Simulation summary

We ran r²SCAN on Pt5Pd5V (space group P1, no. 1) and found that its Bader partial charge averaged over V sites is 1.38 e, its Bader partial charge averaged over Pd sites is -0.05 e and its Bader partial charge averaged over Pt sites is -0.22 e. We ran r²SCAN+rVV10 on AlHg2CuSe4 (space group I-4, no. 82) and found that its ratio of bulk to shear moduli (K/G) is 3.13, its longitudinal elastic wave velocity (vl) is 3.64 km s⁻¹, its transverse sound velocity is 1.72 km s⁻¹, its mean sound speed is 1.94 km s⁻¹, its Debye temperature (ΘD) is 198 K and its minimum phonon thermal conductivity is 0.46 W m-1 K-1. We ran r²SCAN+rVV10 on Th6NiCl15 (space group Im-3m, no. 229) and found that its number of electrons in occupied 3d states per Ni atom is 8.5, its band center ε_3d − EF of occupied Ni states is -3.37 eV, its number of electrons in occupied 6d states per Th atom is 2.1, its band center ε_6d − EF of occupied Th states is -4.05 eV, its number of electrons in occupied 5f states per Th atom is 0.5 and its band center ε_5f − EF of occupied Th states is -3.97 eV. We ran r²SCAN on Pb3Sc5 (space group P6_3/mcm, no. 193) and found that its density of electronic states at εF is 0.57 per eV per atom.